a 5-layer stack of BN in Ab Ca Ac Ca Ac stacking (sites lettered from the bottom, anions in capitals) was studied in rev-vdW-DF2 with spin-orbit coupling (remark: not checked against measurements), where its energy of the conduction band bottom at M with the top-side vacuum level set to zero equals -1.799 eV, its layer-resolved CBM weight (layer 1, numbered bottom to top) equals 6 %, its layer-resolved CBM weight (layer 2, numbered bottom to top) equals 21 %, its layer-resolved CBM weight (layer 3, numbered bottom to top) equals 37 %, its layer-resolved CBM weight (layer 4, numbered bottom to top) equals 28 % and its layer-resolved CBM weight (layer 5, numbered bottom to top) equals 7 %.